First-principles data

According to r²SCAN, Cu2BaGeS4 (P3_121) has a Bader volume averaged over Ba sites of 25.4 Å^3, a Bader volume averaged over Cu sites of 15.1 Å^3, a Bader volume averaged over Ge sites of 13.3 Å^3 and a Bader volume averaged over S sites of 26.0 Å^3. At the r²SCAN level, RhTi2Si2 (C2/m) shows a Bader volume averaged over Ti sites of 10.8 Å^3, a Bader volume averaged over Rh sites of 19.1 Å^3 and a Bader volume averaged over Si sites of 16.6 Å^3. According to r²SCAN, NbNaCsOF5 (Pbcn) has a F 2p PDOS per atom integrated over occupied states of 5.6 and a normalized first moment of the occupied F 2p projected density of states about the VBM of -2.13 eV. According to r²SCAN, Sr4Hf3TiO12 (P-1) has an elastic stiffness C44 of 98.9 GPa, an elastic stiffness C55 of 99.6 GPa, an elastic stiffness C66 of 83.6 GPa, an elastic stiffness C14 of -1.2 GPa, an elastic stiffness C15 of -6.9 GPa and an elastic stiffness C16 of -1.9 GPa.